Calculated properties

According to DFT-r2SCAN, LiSiB6 (#64) has a mh* along a of 0.77 m_0, a mh* along b of 1.5 m_0 and a hole eff. mass (c direction) of 5.7 m_0. At the DFT-HSE06 level, SrLaFeRuO6 (#7) shows a theoretical Eg (direct) of 1.77 eV. According to DFT-r2SCAN, YNbSn (#129) has a shear modulus G of 30.1 GPa, a modulus of elasticity of 81.8 GPa, a Poisson coefficient of 0.36, a crystallographic density Dx of 6.93 g/cc, a bulk modulus B of 95.4 GPa and a universal elastic anisotropy index of 21. At the DFT-r2SCAN level, DyAgSn (#186) shows an Ag-site Vzz of 1.42 ×10²¹ V/m², an electric field gradient asymmetry η at the silver nucleus of 0.00, a Sn-site Vzz of 5.98 ×10²¹ V/m² and an electric field gradient asymmetry η at the tin nucleus of 0.00. According to DFT-r2SCAN, La3MgAl2 (#164) has a ⟨q_Bader⟩(La) of 0.99 e, a ⟨q_Bader⟩(Mg) of 0.11 e and a ⟨q_Bader⟩(Al) of -1.54 e. At the DFT-HSE06 level, Ca3Ce2TiAs6 (#12) shows a theoretical energy gap of 0.53 eV. At the r²SCAN+U level, MgCo5(P2O7)4 (#1) shows an energy above the hull (EAH) of 95 meV atom⁻¹ and a crystallographic density Dx of 3.44 g/cc. According to r²SCAN+U shifted to the HSE06 gap, Mn2O3Br (#62) has a theoretical absorption onset relative to the band gap of 0.25 eV, an E_onset (direct absorption, α = 10/μm) of 2.95 eV, an α_dir(589 nm) of 2.8 per μm and an ideal solar conversion efficiency of a 0.5 micron thick PV cell without phonon-assisted absorption of 22.3 %.